DFT results

Crystal, Symmetry, Method, Result
triclinic CrNbO₅, #1, r2SCAN+U+rVV10, volume 12.1 Å³ per atom
Nb8C, P4/mmm, DFT (r2SCAN), theoretical band gap 0.00 eV